Calculated properties

* initially bare α-quartz SiO2(0001), closed by siloxane bridges, after replacing 3.5 O per nm² by S, in-plane supercell area: 1.44 nm2: HSE06//r²SCAN+rVV10 ΔE_vac vs. the unmodified surface (referenced to the potential deep in the slab) -0.06 eV